Calculated properties

BeCd2S4Zn [R3m], +2.4% uniaxial strain along [11-20], other dimensions held
functional: PBEsol
frequency of the lowest Γ-point optical mode (negative values denote imaginary frequencies): 35.80 1/cm
mean clamped-ion dielectric constant: 6.076
orientationally averaged refractive index in the long-wavelength limit: 2.465

C3SiTiV [P3m1], at 3 GPa
functional: HSE06
N(E) within ~0.2 eV of E_F: 0.256 states/eV per atom